Simulation summary

Rb2CdF4 (I4/mmm); r²SCAN; B0: 44 GPa
tetragonal ScAu2 (#139); r²SCAN; B0: 132 GPa